First-principles data

## lithium niobium oxide Li4NbO4 (No. 87), -3% strain applied along the [100] axis
PBEsol results
E_strain: 2.386 meV per atom
stress along the uniaxial loading direction (positive for tension): -2.135 GPa

## La2Si2O7 (No. 227), ε = -2.4% along [001], all other strain components zero
PBE results
frequency of the lowest Γ-point optical mode (negative values denote imaginary frequencies): 40.37 cm⁻¹

## rutile SnO2 (No. 136), -1.6% isotropic strain within the (001) plane
PBE+D3(BJ) results
calculated electronic band gap: 0.9 eV
experimental value: unstrained SnO2 (rutile, P42/mnm): band gap 3.6 eV (direct, low temperature)

## C (No. 227), -1.5% isotropic strain within the (111) plane
PBE+D4 results
E_strain: 10.38 meV per atom
average in-plane stress (σxx + σyy)/2 (tensile > 0): -20.26 GPa

## Nb4Ta2AsP5 (No. 44), -1.5% isotropic strain within the (001) plane
PBEsol results
longest center-to-vertex distance in the Nb coordination polyhedron: 2.587 Å
strain along the (001) plane normal: 1.604 %

## scandium tantalum oxide ScTaO4 (No. 115), at 8 gigapascals
PBE results
calculated electronic band gap: 2.6 eV

## manganese nickel oxide MnNi7O12 (No. 204)
PBE+U results
E_f: -0.9 eV/atom

## tin platinum selenide SnPtSe4, 2D form, -1% in-plane biaxial strain
PBEsol results
E_strain: 2.236 meV per atom
mean in-plane 2D stress (positive = tensile): -0.897 N/m